1. hexagonal SmAuPb (space group P63mc): r2SCAN (remark: 4f moments left out) net magnetization 0.0 μB per atom
2. Mn3Zn11 (space group Cmmm): r2SCAN net magnetization 0.0 μB per atom
3. monoclinic MgNb8Mo7O32 (space group Cm): r²SCAN+U net magnetization 0.0 μB per atom
4. cubic K3TaSe4 (space group I-43m): r²SCAN+rVV10 net magnetization 0.0 μB per atom